With r2SCAN on HSE06 geometries, we obtain for ruthenium incorporated on the zirconium sublattice (Ru_Zr) in m-ZrO₂ (charge 0, spin 1, about C1 symmetry, nucleus: Ru with 6 O at 1.89 to 2.17 Å, part of the defect and with the most spin) (remark: not checked against measurements) a quadrupole coupling eQVzz/h of ¹⁰¹Ru of 171 MHz.